* lanthanum oxyselenide (La₂O₂Se) (P3̄m1, no. 164): PBE0 DFT-PBE0 energy gap E_g 4.09 eV
* La₂Co₃O₂Se₄ (P4̄m2, no. 115), transition: Néel: r²SCAN fit to orders, Monte Carlo antiferromagnetic ordering temperature T_N by total-energy mapping 193 K
* TlCu₂GaTe₄ (I4̄, no. 82): r2SCAN enthalpy of formation -0.25 eV/atom
* LiCo₃CrS₅ (R3̄m, no. 166): r2SCAN maximum local magnetic moment 2.75 μB, ferromagnetic stabilization energy relative to the lowest competing magnetic order -116.7 meV per magnetic atom